Simulation summary

With r2SCAN+rVV10, we obtain for HNEtMe adsorbed on hydroxylated α-Al2O3(0001), with 15.3 bridging OH per nm² (associative (non-dissociative) adsorption at 0.73 nm⁻²) a shortest hydrogen bond (O-H···N, from the surface's H to the acceptor) of 1.99 Å.
With r2SCAN+rVV10, we obtain for BuNH2 adsorbed on amorphous SiO2 with 4.1 OH per nm² (coverage 0.69 per nm², intact) (remark: one small patch, and a learned potential made the glass; the surface is metastable, as it has a lower form) a shortest hydrogen bond (O-H···N, from the surface's H to the acceptor) of 1.42 Å and a largest change in C-N bond length on adsorption of 0.019 Å.
Calculations on MeCHO adsorbed on β-Si3N4(0001) with 6.0 F and 6.0 NH per nm² (associative (non-dissociative) adsorption at 0.67 nm⁻²) with r2SCAN+rVV10 yield a shortest hydrogen bond (N-H···O, from the surface's H to the acceptor) of 2.09 Å, a largest change in C-C bond length on adsorption of -0.009 Å, a largest change in C-O bond length on adsorption of 0.008 Å and a largest change in C-H bond length on adsorption of -0.004 Å.
Calculations on H2O/Si(111):OH, with each top-layer Si bonded to a single OH (associative (non-dissociative) adsorption at 0.87 nm⁻²) with r2SCAN+rVV10 (remark: an idealized termination) yield a shortest hydrogen bond (O-H···O, from the surface's H to the acceptor) of 1.64 Å and a largest change in O-H bond length on adsorption of 0.014 Å.